Calculated properties

compound  symmetry  functional  convex hull distance ΔE_hull [meV/atom]  cohesive energy per atom [eV atom⁻¹]  crystallographic density Dx [g/cm³]  ΔHf (incl. SOC) [eV atom⁻¹]
Ag4TeO5  C2/c  r²SCAN  10  3.34  7.75  -0.531